crystal; symmetry; case; theory; result
tetragonal Mg4PdIn; #97; -; HSE12s+SOC; volume per atom 21.1 Å³ per atom
tetragonal Ba4SrO5; #87; applied [110]–[001] shear of +2.25%; r2SCAN meta-GGA; computed smallest direct gap 2.532 eV
trigonal RuPt2; #164; -; BEEF-vdW; wavenumber of the lowest-lying optical phonon at the Brillouin zone centre (negative if imaginary) 72.69 cm^-1
monoclinic ScInGa2N4; #12; -; DFT (PBEsol); formation energy -0.50 eV per atom